trigonal Hf₂ZrWN₄ [P3m1] by MACE-MPA-0 (machine-learned potential) -> ΔH_f -1.35 eV/atom
CsInS2 [R-3m] by r²SCAN -> m_h* (harmonic average over directions) 0.741 m_e